Simulation summary

Within HSEsol, Cd2Hg4Se5S (Cm) is found to have a computed band gap Eg of 0.4 eV.
cubic Cs2RbAsF6 (Fm-3m) (+1.6% uniaxial strain along [110], other dimensions held) was studied in mBEEF, where its computed band gap Eg equals 5.0 eV.
RhPt2Sn (P4/mmm) (-2.4% uniaxial strain along [110]) was studied in DFT-HSE06, where its computed band gap Eg equals 0.0 eV.
Within HISS, cubic intermetallic BaSrZn (F-43m) is found to have a computed band gap Eg of 0.0 eV.
monoclinic La6Sb2AsTe3 (C2/m) was studied in DFT (LDA), where its computed band gap Eg equals 0.0 eV.
Within DFT-HSE06, tetragonal ordered Hf3Mo0.5W0.5Co2 (I4/mmm) is found to have a computed band gap Eg of 0.0 eV.
Within mBEEF, orthorhombic niobium tungsten ruthenium carbide NbW2RuC4 (Cmm2) is found to have a computed band gap Eg of 0.0 eV.
Within DFT-r2SCAN, triclinic KCaI2Br (P1) is found to have a computed band gap Eg of 4.9 eV.
tetragonal aluminum niobium oxide AlNbO4 (I-4m2) (started as I-4m2) was studied in DFT-HSE06, where its computed band gap Eg equals 3.1 eV.
Within DFT-r2SCAN, marcasite FeS2 (Pnnm) (+1.5% biaxial strain in the (001) plane) is found to have a computed band gap Eg of 1.2 eV.
SrYAgTe3 (Cmcm) (on the lattice of BaYAgTe3) was studied in DFT (LDA), where its computed band gap Eg equals 0.8 eV.
Within HISS+SOC, Au5Si (P-62m) is found to have a computed band gap Eg of 0.0 eV.
cubic francium lutetium silver bromide Fr2LuAgBr6 (Fm-3m) was studied in DFT-PBEsol, where its computed band gap Eg equals 2.8 eV.
Within DFT-r2SCAN, MgNbRuNi (F-43m) is found to have a computed band gap Eg of 0.0 eV.
Within DFT-r2SCAN, MgHfF6 (C2/m) (on the lattice of MgTiF6) is found to have a computed band gap Eg of 8.5 eV.
Within DFT-HSE06, trigonal zinc sulfide ZnS (P3m1) is found to have a computed band gap Eg of 3.4 eV. Experiment gives ZnS (phase not stated) a band gap of 3.67 eV.
HfNb2TaC4 (Pmmm) (on the lattice of TiNb2TaC4) was studied in DFT (LDA), where its computed band gap Eg equals 0.0 eV.
TaCu5Al4 (P4/mmm) (on the lattice of TaRu5Al4) was studied in DFT-r2SCAN, where its computed band gap Eg equals 0.0 eV.
hexagonal yttrium silver aluminum silicide Y3AgAl3Si2 (P-62m) was studied in DFT-HSE06, where its computed band gap Eg equals 0.0 eV.
tetragonal ordered Hf0.75Zr0.25O2 (P-4m2) (-2.25% biaxial strain in the (100) plane) was studied in DFT-HSE06, where its computed band gap Eg equals 6.0 eV.
tetragonal cesium lithium fluoride CsLi2F3 (I4/mmm) was studied in DD-r2SCANH+SOC, where its computed band gap Eg equals 12.2 eV.
Within r2SCAN+rVV10+SOC, rhombohedral ordered In0.2Ga0.8P0.4As0.6 (R3m) (+1.2% biaxial strain in the (0001) plane) is found to have a computed band gap Eg of 0.9 eV.
tetragonal intermetallic Au5In (P4/mmm) was studied in DFT-HSE06, where its computed band gap Eg equals 0.0 eV.
Ba2ScO3Cl (P4/nmm) was studied in DFT-r2SCAN, where its computed band gap Eg equals 3.9 eV.
Within DD-r2SCANH, monoclinic copper indium scandium oxide Cu2InScO4 (P2/m) (on the lattice of Cu2InAlO4) is found to have a computed band gap Eg of 3.4 eV.
Within DFT-HSE06, A15 Nb3Ge (Pm-3n) (+0.75% uniaxial strain along [110]) is found to have a computed band gap Eg of 0.0 eV. In the lab, unstrained Nb3Ge (A15, Pm-3n) shows a band gap of 0 eV (a metal, no gap).
Within DFT (LDA), monoclinic ordered MgS0.6Se0.4 (Cm) (-2.4% biaxial strain in the (001) plane) is found to have a computed band gap Eg of 2.7 eV.
Within DFT-HSE06, CrRh2 (P63/mmc) (-1% biaxial strain in the (11-20) plane) is found to have a computed band gap Eg of 0.0 eV.
Within HSE06+D3(BJ), trigonal ordered W0.5Mo0.5S1.75Se0.25 (P3m1) (-0.75% biaxial strain in the (0001) plane) is found to have a computed band gap Eg of 1.1 eV.
orthorhombic hafnium niobium tantalum germanide HfNbTa2Ge2 (Cmcm) (at 2.5 GPa) was studied in DFT-HSE06, where its computed band gap Eg equals 0.0 eV.
Within DFT-HSE06, In7Sn2 (P-31m) is found to have a computed band gap Eg of 0.0 eV.
Within DFT-HSE06, rhombohedral ordered ZrPtGe0.5Si0.5 (R3m) is found to have a computed band gap Eg of 1.7 eV.